Computed values

[SevenNet-0 (machine-learned potential)] hexagonal Co₂AgCu in P6̄m2, No. 187: cell volume per atom = 13 Å^3/atom
[LDA] orthorhombic NiAuSn₈ in C222, No. 21: cell volume per atom = 23 Å^3/atom
[rev-vdW-DF2] orthorhombic ordered PbS₀.₅Se₀.₅ in Amm2, No. 38: cell volume per atom = 27 Å^3/atom
[MEAM (force field)] trigonal Co₃Cu₂ in P3̄m1, No. 164, +1.2% uniaxial strain parallel to [0001]: cell volume per atom = 11 Å^3/atom